DFT results

formula & case & theory & remark & Bader effective charge of oxygen in the ground state [e] & Bader charge of O with the core hole (hole charge included) [e] \\
\hline
non-crystalline HfO$_2$ carrying 6.7 OH per nm² of surface & surface O atom (bonded to Hf, and to Si of the adsorbate; 0.2 Å above the adsorbate-free surface's top heavy atom) beside reacted SiBr4 (split into Br3Si (on O) and Br (on Hf)), coverage 0.84 × 10¹⁴ cm⁻² & r2SCAN on r2SCAN+rVV10 geometries & one small patch, and a learned potential made the glass; other products may be lower & -1.49 & -0.86 \\